DFT results

Q: What does LAK on r²SCAN geometries give for an In atom (bonded to 6 O; 3.38 Å from the defect) (the higher in coupling of 2 such) at an O vacancy (charge 0; the missing O was bonded to 2 In and 1 Ga; nearest metals In at 1.7 Å, Ga at 1.9 Å, In at 2.4 Å, In at 3.4 Å and In at 3.4 Å) in amorphous In-Ga-O with In:Ga = 2:1 (remark: such values missed their lab check, which had only other elements; a learned potential made the glass; it may ionize in a larger cell)?
A: The ¹¹⁵In quadrupole coupling C_Q (eQV_zz/h) is 139 MHz.

Task: estimate the HSE06 on r²SCAN geometries result for an In atom (bonded to 5 O; 3.99 Å from the defect) at an O vacancy holding one H (charge -1; as H on metal; the missing O was bonded to 2 In and 2 Zn; nearest metals Zn at 1.7 Å, In at 1.9 Å, Zn at 2.2 Å, In at 2.4 Å and Zn at 3.3 Å) in amorphous oxide with a metal composition of In:Ga:Zn = 3:1:1 (remark: such values missed their lab check, which had only other elements; a learned potential made the glass; it may ionize in a larger cell; metals trap two of the electrons, and in HSE06 such forms are almost never as stable as charge +1).
Answer: ¹¹⁵In quadrupole coupling C_Q (eQV_zz/h) 199 MHz

Q: What does LAK on r²SCAN geometries give for an In atom (bonded to 5 O; 3.94 Å from the defect) at an O vacancy (charge +2; the missing O was bonded to 4 In; nearest metals In at 1.8 Å, In at 2.4 Å, In at 2.9 Å, In at 3.0 Å and Zn at 3.2 Å) in amorphous In-Zn-O with In:Zn = 5:1 (remark: such values missed their lab check, which had only other elements; a learned potential made the glass)?
A: The ¹¹⁵In quadrupole coupling C_Q (eQV_zz/h) is -272 MHz.

Q: What does r²SCAN give for an In atom (bonded to 6 O; 2.78 Å from the defect) at an O vacancy holding two H (charge +2; as one H on metal and a hydroxyl; the missing O was bonded to 4 In; nearest metals In at 2.1 Å, In at 2.3 Å, In at 2.3 Å, In at 2.6 Å and Ga at 3.5 Å) in amorphous oxide with a metal composition of In:Ga:Zn = 3:1:2 (remark: such values missed their lab check, which had only other elements; a learned potential made the glass)?
A: The ¹¹⁵In quadrupole coupling C_Q (eQV_zz/h) is -348 MHz and the asymmetry parameter of the nuclear quadrupole interaction is 0.47.

Q: What does HSE06 on r²SCAN geometries give for an In atom (bonded to 5 O; 3.19 Å from the defect) at interstitial H (charge -1; as a hydroxyl; nearest metals In at 2.2 Å, Zn at 2.3 Å, Zn at 2.3 Å, Zn at 2.5 Å and Zn at 2.8 Å) in amorphous In-Zn-O with In:Zn = 1:1 (remark: such values missed their lab check, which had only other elements; a learned potential made the glass; it may ionize in a larger cell; metals trap two of the electrons, and in HSE06 such forms are almost never as stable as charge +1)?
A: The ¹¹⁵In quadrupole coupling C_Q (eQV_zz/h) is -207 MHz.

Q: What does HSE06 on r²SCAN geometries give for an In atom (with a share of the trapped electrons; neighbours O at 2.16, 2.33, 2.41 and 2.51 Å; nearest metal In at 2.86 Å; 2.0 Å from the defect) at an O vacancy holding one H (charge -1; as H on metal; the missing O was bonded to 3 In and 1 Zn; nearest metals In at 2.0 Å, In at 2.0 Å, Zn at 2.3 Å, In at 2.5 Å and In at 3.7 Å) in amorphous oxide with a metal composition of In:Ga:Zn = 5:1:3 (remark: such values missed their lab check, which had only other elements; a learned potential made the glass; it may ionize in a larger cell; metals trap two of the electrons, and in HSE06 such forms are almost never as stable as charge +1)?
A: The ¹¹⁵In quadrupole coupling C_Q (eQV_zz/h) is -343 MHz and the asymmetry parameter of the nuclear quadrupole interaction is 0.56.

Task: estimate the r²SCAN result for an In atom (bonded to 5 O; 3.96 Å from the defect) at an O vacancy holding one H (charge +1; as H on metal; the missing O was bonded to 3 In and 1 Ga; nearest metals Ga at 1.9 Å, In at 2.3 Å, In at 2.5 Å, In at 2.8 Å and In at 3.5 Å) in amorphous oxide with a metal composition of In:Ga:Zn = 10:1:1 (remark: such values missed their lab check, which had only other elements; a learned potential made the glass).
Answer: ¹¹⁵In quadrupole coupling C_Q (eQV_zz/h) 230 MHz and asymmetry parameter of the nuclear quadrupole interaction 0.32

Task: estimate the HSE06 on r²SCAN geometries result for an In atom (bonded to 5 O; 2.18 Å from the defect) at an O vacancy (charge 0; the missing O was bonded to 2 In and 1 Zn; nearest metals Zn at 1.3 Å, In at 2.1 Å, In at 2.2 Å, Ga at 2.9 Å and Ga at 3.0 Å) in amorphous oxide with a metal composition of In:Ga:Zn = 2:1:3 (remark: such values missed their lab check, which had only other elements; a learned potential made the glass).
Answer: ¹¹⁵In quadrupole coupling C_Q (eQV_zz/h) -271 MHz

Task: estimate the r²SCAN result for an In atom (bonded to 6 O; 3.15 Å from the defect) at interstitial H (charge +1; as a hydroxyl; nearest metals Ga at 2.4 Å, In at 2.6 Å, Ga at 2.7 Å, Ga at 2.7 Å and In at 3.2 Å) in amorphous oxide with a metal composition of In:Ga:Zn = 3:2:1 (remark: such values missed their lab check, which had only other elements; a learned potential made the glass).
Answer: ¹¹⁵In quadrupole coupling C_Q (eQV_zz/h) 216 MHz and asymmetry parameter of the nuclear quadrupole interaction 0.87

Q: What does HSE06 on r²SCAN geometries give for an In atom (bonded to 6 O; 2.87 Å from the defect) at interstitial H (charge +1; as a hydroxyl; nearest metals Zn at 2.3 Å, In at 2.7 Å, Zn at 2.8 Å, In at 2.9 Å and Zn at 3.0 Å) in amorphous In-Zn-O with In:Zn = 1:2 (remark: such values missed their lab check, which had only other elements; a learned potential made the glass; includes a lasting rearrangement of the glass)?
A: The ¹¹⁵In quadrupole coupling C_Q (eQV_zz/h) is 173 MHz.

Q: What does r²SCAN give for an In atom (bonded to 6 O; 3.68 Å from the defect) at an O vacancy holding two H (charge +2; as one H on metal and a hydroxyl; the missing O was bonded to 1 In and 2 Zn; nearest metals Zn at 1.9 Å, Zn at 2.0 Å, In at 2.2 Å, Zn at 2.7 Å and Zn at 3.1 Å) in amorphous oxide with a metal composition of In:Ga:Zn = 5:1:6 (remark: such values missed their lab check, which had only other elements; a learned potential made the glass)?
A: The ¹¹⁵In quadrupole coupling C_Q (eQV_zz/h) is -76 MHz and the asymmetry parameter of the nuclear quadrupole interaction is 0.64.

Task: estimate the r²SCAN result for an In atom (bonded to 5 O; 2.78 Å from the defect) at interstitial H (charge +1; as a hydroxyl; nearest metals Zn at 2.3 Å, In at 2.6 Å, In at 2.7 Å, In at 2.7 Å and In at 2.8 Å) in amorphous In-Zn-O with In:Zn = 2:1 (remark: such values missed their lab check, which had only other elements; a learned potential made the glass; the structure isn't a minimum in HSE06).
Answer: ¹¹⁵In quadrupole coupling C_Q (eQV_zz/h) 282 MHz and asymmetry parameter of the nuclear quadrupole interaction 0.60

Q: What does LAK on r²SCAN geometries give for an In atom (bonded to 5 O; 3.24 Å from the defect) at interstitial H (charge -1; as H on metal; nearest metals Zn at 1.7 Å, In at 1.9 Å, In at 3.1 Å, Zn at 3.2 Å and In at 3.2 Å) in amorphous oxide with a metal composition of In:Ga:Zn = 4:1:1 (remark: such values missed their lab check, which had only other elements; a learned potential made the glass; usually not the lowest form at this charge; the sign means little, as η is near 1)?
A: The ¹¹⁵In quadrupole coupling C_Q (eQV_zz/h) is 151 MHz.

Q: What does LAK on r²SCAN geometries give for an In atom (bonded to 6 O; 3.64 Å from the defect) at an O vacancy holding two H (charge +2; as one H on metal and a hydroxyl; the missing O was bonded to 3 In and 1 Ga; nearest metals In at 2.0 Å, In at 2.2 Å, Ga at 2.4 Å, In at 2.8 Å and In at 3.8 Å) in amorphous In-Ga-O with In:Ga = 1:1 (remark: such values missed their lab check, which had only other elements; a learned potential made the glass)?
A: The ¹¹⁵In quadrupole coupling C_Q (eQV_zz/h) is -296 MHz.

Q: What does LAK on r²SCAN geometries give for an In atom (bonded to 6 O at 2.06 to 2.34 Å) (the lower in coupling of 2 such) in amorphous In2O3 (a-In2O3) (pristine, quenched model 6) (remark: such values missed their lab check, which had only other elements; a learned potential made the glass; the sign means little, as η is near 1)?
A: The ¹¹⁵In quadrupole coupling C_Q (eQV_zz/h) is -125 MHz.

Task: estimate the r²SCAN with semicore states result for an In atom (bonded to 5 O at 2.10 to 2.40 Å) in amorphous In-Ga-O with In:Ga = 1:5 (pristine, quenched model 4) (remark: such values missed their lab check, which had only other elements; a learned potential made the glass).
Answer: ¹¹⁵In quadrupole coupling C_Q (eQV_zz/h) 240 MHz

Task: estimate the r²SCAN with semicore states result for an In atom (bonded to 5 O at 2.02 to 2.22 Å) in amorphous In-Ga-O with In:Ga = 1:2 (pristine, quenched model 3) (remark: such values missed their lab check, which had only other elements; a learned potential made the glass).
Answer: ¹¹⁵In quadrupole coupling C_Q (eQV_zz/h) 361 MHz